Calculated properties

monoclinic C$_{10}$H$_{20}$Br$_2$GeS$_4$ (space group P2/c) by r²SCAN+rVV10 shifted to the HSE06 gap => index of refraction along b at a wavelength of 589 nm 1.85, refractive index at 589 nm at 11° to the c axis 1.88, 589 nm refractive index along an indicatrix axis inclined at 33° to a 1.98
Ba4MgIr3O12 (space group R-3m) by r2SCAN meta-GGA => magnetic moment 0.0 μB/atom